DFT results

NbMoW2Se8 (Pmm2) by LDA+SOC -> density of states within about 0.4 eV of the Fermi energy 0.344 states/eV per atom